DFT results

cubic nickel monoaluminide (NiAl) (Pm-3m), H trapped at a vacancy of Al, H coordinated by 2 Ni and 2 Al, one Ni atom displaced from its own site onto the Al sublattice
functional: r2SCAN
remark: rough, from a coarse k-mesh
relaxation volume: -4.3 Å³